1. triclinic ordered Sb2Se1.5Te1.5 (space group P-1, #2): PET-OMAD-S (machine-learned potential) E_form -0.18 eV/atom
2. rhombohedral Cs6OCl4 (space group R-3c, #167): r²SCAN calculated bandgap 2.52 eV
3. orthorhombic HfTaSi (space group Amm2, #38), (010) slab, 7.1 Å thin film: GGA-PBEsol density of states within about 0.2 eV of the Fermi energy 0.853 states/eV per atom
4. tetragonal Al3FeCo2Ni2 (space group I4mm, #107): SevenNet-l3i5 (machine-learned potential) volume 11.9 Å³/atom
5. hexagonal NbWS4 (space group P-6m2, #187), vanadium substituting for Nb, site fraction 1/4: HSE (remark: doubtful) M_tot per cell 1.935 μB
6. hexagonal ordered Hf0.5Zr0.5 (space group P-6m2, #187), (11-20) slab, 6.3 Å thin film: WC (remark: doubtful) density of states within about 0.2 eV of the Fermi energy 1.096 states/eV per atom
7. monoclinic Pd3Pt3SiGe2 (space group Pm, #6): PET-OMat-S (machine-learned potential) polycrystalline transverse sound velocity 1.731 km/s, Debye temperature from elastic wave velocities 234.0 K
8. Hf2AuAl3 (space group R-3m): DFT-LDA cell length a 5.242 angstrom, lattice constant c 12.59 angstrom
9. gamma-AlH3, (001) slab, 8.6 Å thin film: PET-OMAD-S (machine-learned potential) surface formation energy 0.91 J/m2
10. IrCo2 (space group P-3m1), Ni substituting for Ir, under -0.8% of biaxial strain in the (0001) plane, 25% Ni: GGA-PBEsol cell length a 2.589 angstrom, lattice constant c 12.03 angstrom, ⟨dNN⟩ (dopant site, 12-fold coordination) 2.555 angstrom, relative variation of the volume per atom -1.351 %
11. NbSSe (space group P63mc), sheet, 2 layers: GGA-PBE density of states within about 0.2 eV of the Fermi energy 0.877 states/eV per atom
12. AlGaPBr, ultrathin sheet: r²SCAN calculated bandgap 0.68 eV